Crystal  Symmetry  System  Method  Remark  Result
TiHfN2O  No. 107  ε_biax = -0.8% in the (110) plane  PET-OMAD-S (machine-learned potential)  -  strain energy per atom 2.194 meV atom⁻¹; mean in-plane stress σ∥ (positive = tensile) -2.882 GPa
Zr4Rh4BiSb3  P-43m  -  PBEsol  -  atomic volume 20.6 Å3/atom
La4O  No. 221  ε_biax = -2.4% in the (110) plane  HSE06  -  lowest optical phonon frequency at Γ (imaginary shown as negative) 69.55 1/cm
Al4N2PAs  P3m1  -  PBEsol  -  density of electronic states g(E) within roughly 0.2 eV on either side of the Fermi level 0.083 states/eV per atom
La2Mg3Ba  No. 123  -4.5% [110] uniaxial strain  OFR2  -  atomic volume 32.5 Å3/atom
SnGeS2  Pm  -  HSE06  -  theoretical minimum direct band gap 1.160 eV
W5Mo3  No. 119  with the lattice vectors of Nb3W5  HSE06  -  theoretical band-gap energy 0.00 eV
Cs3RbNa2As2  P3m1  -  PET-OMAD-S (machine-learned potential)  -  formation energy -0.35 eV atom⁻¹
FeCuSb  No. 129  -  PBEsol  -  bulk modulus 116 GPa
Ga4Te2SeS  R3m  -  PET-MAD-S 1.6+D3(BJ) (machine-learned potential)  -  arithmetic mean of the Voigt and Reuss shear moduli 19.25 GPa; polycrystalline Young's modulus (Hill) 47.30 GPa; C11 87.13 GPa; C12 21.28 GPa; C13 10.36 GPa; C33 33.83 GPa
Mg2SrAs2O8  No. 148  -  PBEsol+D3(BJ)  -  formation energy -2.15 eV atom⁻¹
Cu3Pd2  No. 12  -  EAM (force field)  -  lowest optical phonon frequency at Γ (imaginary shown as negative) 124.3 1/cm
Au3SF2  Immm  -  vdW-DF2  without LO-TO splitting  top zone-centre optical mode 234 1/cm
ZnRhZr2  No. 225  -  optPBE-vdW  -  formation energy -0.46 eV atom⁻¹
TlCsI2  No. 160  -  PBEsol  -  lowest optical phonon frequency at Γ (imaginary shown as negative) 35.31 1/cm; relative permittivity εr (electronic contribution, averaged over directions) 4.063; direction-averaged n(0) 2.016; extraordinary minus ordinary refractive index -0.041
MoHfS3Te  No. 156  -  mBEEF  doubtful: it includes the strain energy of another functional's geometry  formation energy -0.84 eV atom⁻¹